Calculated properties

α-cristobalite SiO2(101) with 4.9 × 10¹⁴ NH2 cm⁻², etch step (*O)3Si(NH2) + HF(g) → (*O)3SiF + NH3(g) (HF replacing NH2), simulation cell of 1.63 nm² / r²SCAN+rVV10 (remark: this method missed its lab check on barriers; the surface is metastable, as it has a lower form) / activation energy from the adsorbed state: 0.91 eV / barrier height relative to the separated reactants: 0.22 eV / reverse barrier from the adsorbed products: 1.30 eV